Formula  Case  Functional  Remark  E_ad (negative values indicate attraction to the surface) [eV]
RuCp2 adsorbed on bare α-quartz SiO2(0001), closed by siloxane bridges  0.70 intact molecules per nm²  RPA@PBEsol//r2SCAN+rVV10  not checked against measurements  -0.33